Ta2Nb2CN (P3m1, #156), biaxially strained by +1% in the (0001) plane by r2SCAN -> lowest optical phonon at the zone centre (negative if imaginary) 71.54 cm⁻¹